r²SCAN gives an Rh atom added to borophosphosilicate glass (3 B : 2 P : 14 Si) (charge +3, mean over cells' lowest sites) (remark: this method missed its lab check; the glass is a bond-switching model) a separation of the rhodium atom from its closest neighbor of 1.91 Å.